1. NbGaO4 (I41md, tetragonal): SevenNet-l3i5 (machine-learned potential) formation energy -2.19 eV per atom
2. Pt3RhSc3 (R-3, rhombohedral): DFT (PBEsol) elastic stiffness c33 261.0 GPa, elastic stiffness c44 19.25 GPa, νH 0.413
3. FeCoHfSi2 (I-4m2), (100) surface, 5.6 Å film: r2SCAN meta-GGA average distance from each atom to its closest neighbor 2.314 Å, slab thickness between the outermost nuclei 4.007 Å, minimum distance between any two atoms 2.153 Å
4. In6P3As2Sb (P1, triclinic), neutral P-on-As antisite (site 1 of 2), 36-site supercell, all Δμ = 0 relative to the elemental phases: SevenNet-0 (machine-learned potential) E_f 0.07 eV